[MS-PBEl] CoAu2Ni2 (I4mm, no. 107): computed band gap = 0.00 eV
[r2SCAN+rVV10] La2Ag3Au (Pmm2, no. 25): computed band gap = 0.00 eV
[r2SCAN0] ordered Si0.75Ge0.25C (Amm2, no. 38), at p = 3 GPa: computed band gap = 3.77 eV
[r2SCAN+rVV10] C8H26Al2N4 (P-1, no. 2): computed band gap = 4.01 eV